Q: What does DFT (PBEsol) give for Cu2MnIn in Fm-3m?
A: The electron-phonon resistivity at 300 K is 9 uOhm cm.

When B2 Nb3 (P4/mbm) is measured, the resistivity is 45 μΩ cm (300 K).
Task: estimate the DFT (r2SCAN) result for tetragonal B2 Nb3 in P4/mbm, tetragonal.
Answer: electron-phonon resistivity at 300 K 9 uOhm cm

Task: estimate the DFT (r2SCAN) result for L12 ScPd₃.
Answer: electron-phonon resistivity at 300 K 11 uOhm cm

Task: estimate the DFT (r2SCAN) result for TiW7 in Im-3m.
Answer: electron-phonon resistivity at 300 K 6 uOhm cm

Q: What does DFT (r2SCAN) give for CaCu5-type SrCu₅?
A: The electron-phonon resistivity at 300 K is 10 uOhm cm.

Task: estimate the DFT (PBEsol) result for trigonal Co3 Ge1 Mn2 in P3̄m1, trigonal.
Answer: electron-phonon resistivity at 300 K 31 uOhm cm

Q: What does DFT (r2SCAN) give for orthorhombic Al1 Co1 Ni1 Sc2 in Imm2, orthorhombic?
A: The electron-phonon resistivity at 300 K is 25 uOhm cm.

Q: What does DFT (PBEsol) give for hexagonal Fe6 Ge6 Nb1 in P6/mmm, hexagonal?
A: The electron-phonon resistivity at 300 K is 210 uOhm cm.